{"formula": "L10 MnRh", "xc": "OFR2", "formation energy [eV atom⁻¹]": -0.23}
{"formula": "TaNb2C3", "sg": "P-6m2", "xc": "SevenNet-l3i5 (machine-learned potential)", "formation energy [eV atom⁻¹]": -0.15}
{"formula": "hexagonal Mg4Pt2GaGe", "sg": "P-6m2", "xc": "r2SCAN-L", "remark": "doubtful: it includes the strain energy of another functional's geometry", "formation energy [eV atom⁻¹]": -0.60}
{"formula": "rhombohedral PdIn2", "sg": "R-3m", "xc": "DFT (PBEsol)", "formation energy [eV atom⁻¹]": -0.24}
{"formula": "AgSc3As2Se2", "sg": "P-4m2", "xc": "WC", "formation energy [eV atom⁻¹]": -0.88}
{"formula": "ZrRhAl5", "sg": "P4/mmm", "xc": "hybrid DFT (HSE06)", "formation energy [eV atom⁻¹]": -0.75}
{"formula": "tetragonal ordered Al0.25In0.75Te", "sg": "I422", "xc": "PET-OMat-S (machine-learned potential)", "formation energy [eV atom⁻¹]": -0.18}
{"formula": "monoclinic SnCd3STe3", "sg": "Pm", "xc": "hybrid DFT (HSE06)", "formation energy [eV atom⁻¹]": -0.39}